formula & system & functional & remark & result \\
\hline
dissociation of adsorbed Al(N(CH3)2)2(Cp) into adsorbed Al(N(CH3)2)2 and adsorbed Cp on Al/Rh-terminated RhAl(110) & - & RPBE//rev-vdW-DF2 & this method puts whole depositions too far uphill & reaction energy relative to isolated adsorbed species, without coadsorbate interactions -1.03 eV \\
surface reaction H2O2(ads) → 2 OH(ads) on Rh(111) with CH3C preadsorbed at a coverage of 6.0 nm⁻² & 1.01 nm² of surface per periodic cell & harmonic transition-state theory on rev-vdW-DF2 & this method missed its lab check on clean surfaces' barriers & base-10 logarithm of the forward reaction rate constant in s⁻¹ at 200 °C 12.0; base-10 logarithm of the forward reaction rate constant in s⁻¹ at 300 °C 12.2; base-10 logarithm of the forward reaction rate constant in s⁻¹ at 400 °C 12.3; log10 of the site-normalized backward rate constant in s⁻¹ at unit coverages, 300 °C -8.0 \\
slab model of the orthorhombic Pca21 ZrO2 (010) surface (free-standing, 6 cation layers) & polar axis along c, 2 HCl adsorbed on each surface per 27 Å² cell & HSE06 on r2SCAN+rVV10 geometries & not checked against measurements; sensitive to the arrangement of H & abs(E_vac(top face) − E_vac(bottom face)) 0.00 eV; change in ionization potential relative to the bare film (from the bulk VBM, averaged over both surfaces) 1.12 eV \\
bare Ru(0001) slab & reaction [C7H5O]* + HfCl4 → Cl* + [C7H5O]HfCl3* at a full inhibitor layer of benzaldehyde (bound by benzaldehyde → C7H5O* + ½ H2; 2.5 per nm²), surface cell area 1.57 nm², p = 10 Pa & transition-state theory on optB88-vdW//r2SCAN+rVV10 & not checked against measurements; an unconfirmed saddle; the product can fall back, so it assumes a further step that takes 1 s; with estimated vibrations & log10 of the net rate per site in s⁻¹ at 150 °C, for this reaction in the absence of competing ones -0.5; log10 of the net rate per site in s⁻¹ at 250 °C, for this reaction in the absence of competing ones -2.3; log10 of the net rate per site in s⁻¹ at 350 °C, for this reaction in the absence of competing ones -4.0 \\
rutile SnO2 & C dopant on an O site (C_O), charge-state-specific ground-state geometry & DD-r2SCAN & not checked against measurements & (1-/2+) CTL above the VBM 2.96 eV; linear pressure coefficient of ε(+2/-1) − E_VBM 5 meV/GPa; d(E_C − E_T)/dp, +2/-1 level 49 meV/GPa \\
α-phase Al2O3(0001) surface after hydroxylation, with an areal density of bridging OH of 15.3 nm⁻² & reaction O-H* + AlMe2(OiPr) → O-AlMe(OiPr)* + CH4 (first ligand exchange), cell cross-section 1.37 nm² parallel to the surface & HSE06-D3(BJ)//r2SCAN+rVV10 & r2SCAN+rVV10 missed its lab check on barriers & activation barrier from the adsorbed state 0.83 eV; saddle-point energy relative to the separated reactants -1.50 eV; reverse activation energy from the adsorbed products 1.40 eV \\
neutral Ne atom interacting with a neutral Xe atom in vacuum & energies in the center-of-mass system, classical scattering by the repulsive branch of the lowest state identified & scalar-relativistic MP2 & the same calculation in r2SCAN missed its lab check on noble gases' repulsion below 80 eV & transport cross section at 100 eV 3.62 Å²; transport cross section at 300 eV 2.16 Å²; transport cross section at 1000 eV 1.07 Å² \\
w-AlN & pair made of an O dopant on a N site and a Ge dopant on an Al site (O_N–Ge_Al), charge-state-specific ground-state geometry & HSE & the pair may not be bound; not checked against measurements & ΔV_rel (q = +2, E_F = E_V) 1.0 Å³; defect relaxation volume in charge state +2 at E_F = E_CBM 15.0 Å³; linear strain dependence of the formation energy under in-plane biaxial tension on (001), defect charge +2, Fermi level pinned at the valence band edge 187 meV/%; formation energy strain slope, uniaxial tension ∥ [100], q = +2, E_F − E_VBM = 0 66 meV/% \\
bare TiN(100) & MoF6 adsorbed on a full inhibitor layer of acetylacetone (enol) (bound by Hacac → C5H7O2* + ½ H2; 3.4 per nm²), less one molecule per cell,, 1.78 nm² cell, gas at 10 Pa & transition-state theory on rev-vdW-DF2//r2SCAN+rVV10 & not checked against measurements; with estimated vibrations & log10 of the equilibrium site occupancy (fraction of sites) by the intact molecule at 400 °C, neglecting reactions 0.0 \\
[In(NH2OH)(OH)(H2O)4]2+ cation in aqueous media & octahedral, singlet, ligand bound by 1 O on N, protonated at amine N; ligand, in any protonation state: hydroxylamine & ωB97M-V/SMD//B3LYP-D4 with no outer waters & - & Wiberg bond order from In to the ligand's O on N 0.42; WBO(In–OH) 0.54; min. In–O(aqua) Wiberg bond order (WBO) 0.28; largest In–O(water) Wiberg bond index 0.30 \\
gas-phase dissociative electron attachment e⁻ + GaMe2(NMe2) → GaMe(NMe2) + CH3⁻ & - & CCSD(T)//ωB97X-D3(BJ) & not checked against measurements & minimum energy thermochemically required for the reaction at 0 K 3.26 eV \\
the gas-phase dissociation W(N2) → W + N2 & - & ωB97M-V//ωB97X-D3(BJ) & not checked against measurements; includes a large, rough spin-orbit shift; a ground state's spin is unsure & energy required to break the bond at T = 0 K 0.74 eV \\
CCHC(CHC)CHC(ads) on Ni(111) & - & RPBE//rev-vdW-DF2 & the same calculation in rev-vdW-DF2 missed its lab check & formation energy w.r.t. CH4(g) + H2(g) 11.25 eV \\
gaseous BCl(OH2) & name: aquachloroboron & ωB97M-V without VV10//ωB97X-D3(BJ) & not checked against measurements & mean static electronic polarisability 6.36 Å³ \\
am-InGaZnO4 & Ga atom (bonded to 5 O; 3.62 Å from the defect) at an O vacancy (charge +2; the missing O was bonded to 2 In, 1 Ga and 1 Zn; nearest metals In at 2.3 Å, Zn at 2.4 Å, In at 2.5 Å, Ga at 2.8 Å and Zn at 3.3 Å) & r²SCAN & not checked against measurements; a learned potential made the glass; without the cell's charged background, about 0.2 eV higher per unit of positive charge; with the core hole its sign may differ & initial-state ΔBE(Ga 1s) vs. the Ga mean in the defect-free film -0.42 eV; initial-state ΔBE(Ga 1s) vs. the same atom without the defect -0.10 eV \\
native-oxide model for ruthenium consisting of a disordered RuO2 layer on Ru(0001) with 3.8 OH per square nanometre & reaction HfCl4 → HfCl3* + Cl* at a full inhibitor layer of aniline (bound by aniline + OH* → C6H6N* + H2O; 3.8 per nm²), less one molecule per cell,, surface cell area 1.57 nm², p = 10 Pa & transition-state theory on optB88-vdW//r2SCAN+rVV10 & not checked against measurements; an upper limit; its electronic state is in doubt; one patch of a glass that a learned potential made; with estimated vibrations & log10 of the reactive sticking coefficient at 250 °C 0.0 \\
amorphous SiO2 with 4.1 OH per nm² & band of the antisymmetric C-H stretch of CH3 bonded to N (mixed with the antisymmetric C-H stretch of CH3 bonded to Si; the higher in wavenumber of 2 such; 2 modes per cell) at the reacting site after the step O-H* + SiMe3(NMe2) → O-SiMe2(NMe2)* + CH4, 1.5 nm² cell & GGA-PBEsol & not checked against measurements; one small patch, and a learned potential made the glass; the product may have lower forms; rough, from few k-points & integrated IR absorption intensity per cell, summed over both in-plane polarisations 17 km/mol \\
cyclo[CH(O)CHCHCHCH]* → CHCHCHCH(CH)O* on Mo(111) & - & rev-vdW-DF2 & not checked against measurements & reaction energy relative to isolated adsorbed species, without coadsorbate interactions -0.11 eV \\
amorphous In-Zn oxide (In:Zn = 1:1) & In atom (bonded to 5 O; 3.46 Å from the defect) at an O vacancy holding one H (charge +1; as H on metal; the missing O was bonded to 3 In and 1 Zn; nearest metals Zn at 2.0 Å, In at 2.2 Å, In at 2.2 Å, In at 2.7 Å and Zn at 3.3 Å) & LAK on r2SCAN geometries & such values missed their lab check, which had only other elements; a learned potential made the glass & ¹¹⁵In NMR quadrupolar coupling parameter C_Q 227 MHz \\
NH adlayer on the Si-terminated (10-11) surface of hexagonal MoSi2 & 1.07 nm² of surface per periodic cell & optB88-vdW//rev-vdW-DF2 & not checked against measurements; the surface itself rearranges; lies above a mixture of thinner and denser layers in rev-vdW-DF2 & average formation energy per adsorbate with respect to NH3 and H2 gases, 14.1 adsorbates/nm² -0.46 eV \\
HF-assisted hydrolysis of the B–F bond of [B(OH)F2-F]⁻ in aqueous solution & with 3 extra water molecules treated explicitly, 1 mol L⁻¹ etchant, via a dissociative pathway & DLPNO-CCSD(T)/CBS//B3LYP-D4 plus ωB97M-V/SMD solvation & this method missed its lab check; rough, as its top isn't a saddle & Gibbs free energy barrier at 25 °C (largest rise from the reactants or any preceding minimum) 86.3 kJ mol⁻¹; log10 of the Eyring rate constant per bond (s⁻¹) at 25 °C and 1 M etchant -2.3 \\
hydrogen-terminated silicon (111) with one Si-H bond per top-layer atom & etch step (*Si)SiBr3 + HCl(g) → *SiH + SiBr3Cl(g) (HCl breaking the last Si-Si back bond), computational cell spanning 1.15 nm² in the surface plane & r2SCAN+rVV10 & its k-points omit Γ, so the gap may be too wide & slab LUMO energy vs. vacuum after reaction, with any gas-phase product removed -3.62 eV \\
reaction TiF* → Ti* + F* on Si/Ti-terminated C54-TiSi2(131) (axes a < b < c) & - & harmonic transition-state theory on optB88-vdW//rev-vdW-DF2 & the same calculation in rev-vdW-DF2 missed its lab check on barriers & base-10 logarithm of the forward reaction rate constant in s⁻¹ at 200 °C 0.2; base-10 logarithm of the forward reaction rate constant in s⁻¹ at 300 °C 2.4; base-10 logarithm of the forward reaction rate constant in s⁻¹ at 400 °C 4.0; log10 of the site-normalized backward rate constant in s⁻¹ at unit coverages, 300 °C 6.8 \\
the gas-phase dissociative ionization e⁻ + Ge(SiH3)4 → Ge(SiH3)3 + SiH3⁺ + 2 e⁻ & - & r2SCAN-D4//ωB97X-D3(BJ) & not checked against measurements & minimum energy thermochemically required for the reaction at 0 K 11.13 eV \\
β-Si3N4(0001) surface with 6.0 NH2 and 6.0 NH groups per nm² & surface N atom (bonded to 2 H and Si; accepting an H bond from N; level with the surface's top heavy atom; one of 9 alike) & r2SCAN+rVV10 & - & nitrogen–hydrogen bond length 1.01 Å; nitrogen–silicon bond length 1.73 Å; H···A contact length of the accepted hydrogen bond (D = N) 2.24 Å \\
unsupported (101) nanosheet comprising 2 cationic layers of t-Hf0.5Zr0.5O2 (P42/nmc) & hkl relative to a 3.6 Å × 3.6 Å × 5.2 Å cell, alternating Hf and Zr cation planes, each surface covered with 4 H2O per 45 Å² cell & r2SCAN+rVV10 & the same calculation in HSE06 missed its lab check; sensitive to the arrangement of H; the k-mesh can miss a band edge & IP (bulk VBM, average of both sides) 5.97 eV \\
the transition state for diffusion of N into the Ir(111) surface & 1.7 N atoms/nm², between its most stable site up to 2.15 Å deep and that 2.15 to 4.3 Å deep & rev-vdW-DF2 & - & ν_⊥(N) (lower of two modes perpendicular to the path, fixed host) 814 cm-1; frozen-host vibration frequency of the nitrogen atom for the harder of its two modes transverse to the path 859 cm-1 \\
2H-WSe2 & Fe interstitial (Fe_i) & HSE & a lower state may be missing; a charge may not be stable; this method missed its lab check & upper limit of the stable charge-state range 2 e \\
gaseous Al(CH3CH(CH2)CH3)3 & 10 Pa in a N2 background of 100 Pa & PBE0-D3(BJ) & not checked against measurements & log10 of the equilibrium share of formula units existing as monomer at 100 °C 0.0; log10 of the equilibrium share of formula units existing as monomer at 200 °C 0.0; log10 of the equilibrium share of formula units existing as monomer at 300 °C 0.0; log10 of the equilibrium share of formula units existing as monomer at 400 °C 0.0 \\
O segregant at the Ta-terminated Rh(111)/WC-type TaN(0001) coincidence interface & one solute atom per 1.00 nm², with TaN strained 1.5% and 1.5% to fit a 16:13 surface-cell match at 13.9° rotation & RPBE & not checked against measurements; an idealized interface, with no sites tried inside the TaN & segregation energy from interstitial solution in bulk rhodium to the energetically most favourable site (negative if bound) -3.54 eV \\
hydroxyl-terminated monoclinic HfO2(-111) with 2.3 terminal and 2.3 bridged OH per nm² & band of the Hf-O stretch of O bonded to Hf and Si (mixed with the skeletal bend at Si bonded to three C and O; one mode per cell) at the reacting site after the step O-H* + SiMe3Cl → O-SiMe3* + HCl, cell covering 1.3 square nanometres & r2SCAN+rVV10 & not checked against measurements; the product may have lower forms; less sure, as it couples to atoms that were held & IR band intensity per simulation cell (electric field along the surface normal) 8.6 km/mol \\
neutral Kr atom interacting with a neutral Hg atom in vacuum & most stable electronic state found, E = 0 for the dissociated atoms & scalar-relativistic r2SCAN & not checked against measurements & interaction energy ΔE_int at 1.4 Å 48.61 eV; interaction energy ΔE_int at 1.5 Å 33.45 eV; interaction energy ΔE_int at 1.6 Å 23.26 eV; interaction energy ΔE_int at 1.8 Å 11.60 eV; interaction energy ΔE_int at 2 Å 6.011 eV; interaction energy ΔE_int at 2.2 Å 3.195 eV \\